{"compound": "rhombohedral Ba3As2O8(01-12) covered by cubic Ir(110)", "method": "r2SCAN+rVV10 with HSE06 band edges", "remark": "this method failed a lab check: a barrier's change between two metals on one substrate", "E_c − E_F at the interface [eV]": 2.76, "E_F − E_v at the interface [eV]": 3.51}
{"compound": "trigonal Ge2As2Te5(0001) covered by face-centered cubic Ag(110)", "method": "r2SCAN+rVV10 with HSE06 band edges", "remark": "this method failed a lab check: a barrier's change between two metals on one substrate", "E_c − E_F at the interface [eV]": -0.0616, "E_F − E_v at the interface [eV]": 0.513}
{"compound": "VSi2/BAs(001)", "method": "r2SCAN with HSE06 band edges", "remark": "this method failed a lab check: a barrier's change between two contacts on one III–V crystal; this method failed a lab check: a barrier's change between two nitrides or other such compounds on Si or Ge", "E_c − E_F at the interface [eV]": 1.28, "E_F − E_v at the interface [eV]": 0.485}
{"compound": "orthorhombic Si2CN4(100) covered by face-centered cubic Ag(111)", "method": "r2SCAN+rVV10 with HSE06 band edges", "remark": "this method failed a lab check: a barrier's change between two metals on one substrate", "E_c − E_F at the interface [eV]": 3.54, "E_F − E_v at the interface [eV]": 2.23}
{"compound": "P63/mmc Be(0001) on P63/mmc Sc2O2S(0001)", "method": "r2SCAN+rVV10 with HSE06 band edges", "remark": "this method failed a lab check: a barrier's change between two metals on one substrate", "E_c − E_F at the interface [eV]": 0.945, "E_F − E_v at the interface [eV]": 2.30}
{"compound": "tetragonal CaMoO4(001) covered by tetragonal NbP(001)", "method": "r2SCAN+rVV10 with HSE06 band edges", "remark": "this method failed a lab check: a barrier's change between two metals on one substrate", "E_c − E_F at the interface [eV]": 0.427, "E_F − E_v at the interface [eV]": 4.39}
{"compound": "amorphous Hf0.8Ga0.2O1.9/GaN interface", "method": "r2SCAN with hybrid band edges", "remark": "a learned potential made the glass; this method failed a lab check: barrier for electrons", "ΔE_c (Hf0.8Ga0.2O1.9 relative to GaN) [eV]": 1.57}
{"compound": "TiO2-terminated SrTiO3(001) (cubic perovskite type) with a CoAl(110) overlayer", "method": "r2SCAN+rVV10 with HSE06 band edges", "E_c − E_F at the interface [eV]": 0.162}
{"compound": "Pnnm CrB4(100) on Pnna BiTaO4(010)", "method": "r2SCAN+rVV10 with HSE06 band edges", "remark": "this method failed a lab check: a barrier's change between two metals on one substrate", "E_c − E_F at the interface [eV]": 1.32, "E_F − E_v at the interface [eV]": 2.89}
{"compound": "Bi/CdS(10-10)", "method": "r2SCAN with HSE06 band edges", "remark": "this method failed a lab check: a barrier's change between two contacts on one III–V crystal; this method failed a lab check: a barrier's change between two nitrides or other such compounds on Si or Ge", "E_c − E_F at the interface [eV]": 0.568, "E_F − E_v at the interface [eV]": 1.60}
{"compound": "hexagonal MoS2(0001) covered by monoclinic TaSe3(001)", "method": "r2SCAN+rVV10 with HSE06 band edges", "remark": "this method failed a lab check: a barrier's change between two metals on one substrate", "E_c − E_F at the interface [eV]": 1.21, "E_F − E_v at the interface [eV]": 0.239}
{"compound": "P-6m2 WN(10-10) on P42/mnm SnO2(110)", "method": "r2SCAN+rVV10 with HSE06 band edges", "remark": "this method failed a lab check: a barrier's change between two metals on one substrate", "E_c − E_F at the interface [eV]": -0.252, "E_F − E_v at the interface [eV]": 3.10}
{"compound": "Fm-3m Al(110) on R-3m SrCN2(01-12), fit 2", "method": "r2SCAN+rVV10 with HSE06 band edges", "remark": "this method failed a lab check: a barrier's change between two metals on one substrate", "E_c − E_F at the interface [eV]": 1.52, "E_F − E_v at the interface [eV]": 2.89}
{"compound": "Cu/InAlP2(110)", "method": "r2SCAN with HSE06 band edges", "remark": "this method failed a lab check: a barrier's change between two contacts on one III–V crystal; this method failed a lab check: a barrier's change between two nitrides or other such compounds on Si or Ge", "E_c − E_F at the interface [eV]": 1.11, "E_F − E_v at the interface [eV]": 1.12}
{"compound": "Ni/InGaAs2(001)", "method": "r2SCAN with HSE06 band edges", "remark": "this method failed a lab check: a barrier's change between two contacts on one III–V crystal; this method failed a lab check: a barrier's change between two nitrides or other such compounds on Si or Ge", "E_c − E_F at the interface [eV]": 0.0912, "E_F − E_v at the interface [eV]": 0.428}
{"compound": "rhombohedral FeBO3(10-11) covered by α-Ta(110)", "method": "r2SCAN+rVV10 with HSE06 band edges", "remark": "this method failed a lab check: a barrier's change between two metals on one substrate", "E_c − E_F at the interface [eV]": 0.954, "E_F − E_v at the interface [eV]": 2.78}
{"compound": "α-Li3N(10-10) covered by fcc Pt(110)", "method": "r2SCAN+rVV10 with HSE06 band edges", "remark": "this method failed a lab check: a barrier's change between two metals on one substrate", "E_c − E_F at the interface [eV]": 0.520, "E_F − E_v at the interface [eV]": 1.49}
{"compound": "rhombohedral Al2O3(0001) covered by hexagonal Zr5Ge3(0001)", "method": "r2SCAN+rVV10 with HSE06 band edges", "remark": "this method failed a lab check: a barrier's change between two metals on one substrate", "E_c − E_F at the interface [eV]": 3.66, "E_F − E_v at the interface [eV]": 4.54}
{"compound": "Sn(100) on HfSiO4(101) (zircon structure)", "method": "r2SCAN+rVV10 with HSE06 band edges", "E_c − E_F at the interface [eV]": 3.65}
{"compound": "Pm-3m NdZn(110) on F-43m AlAs(110)", "method": "r2SCAN+rVV10 with HSE06 band edges", "remark": "this method failed a lab check: a barrier's change between two metals on one substrate; 4f levels left out", "E_c − E_F at the interface [eV]": 0.605, "E_F − E_v at the interface [eV]": 1.38}
{"compound": "cubic CdTe(110) covered by cubic MgPd(110)", "method": "r2SCAN+rVV10 with HSE06 band edges", "remark": "this method failed a lab check: a barrier's change between two metals on one substrate", "E_c − E_F at the interface [eV]": 0.294, "E_F − E_v at the interface [eV]": 0.997}
{"compound": "trigonal CaZn2P2(10-11) covered by cubic ScPt3(100)", "method": "r2SCAN+rVV10 with HSE06 band edges", "remark": "this method failed a lab check: a barrier's change between two metals on one substrate", "E_c − E_F at the interface [eV]": 1.03, "E_F − E_v at the interface [eV]": 0.463}
{"compound": "orthorhombic Al4CO4(110) covered by hexagonal Ti(0001), lattice match 2", "method": "r2SCAN+rVV10 with HSE06 band edges", "remark": "this method failed a lab check: a barrier's change between two metals on one substrate", "E_c − E_F at the interface [eV]": 2.09, "E_F − E_v at the interface [eV]": 3.12}
{"compound": "hexagonal LaBr3(10-11) covered by tetragonal Mo2B(211)", "method": "r2SCAN+rVV10 with HSE06 band edges", "remark": "this method failed a lab check: a barrier's change between two metals on one substrate", "E_c − E_F at the interface [eV]": 1.58, "E_F − E_v at the interface [eV]": 2.82}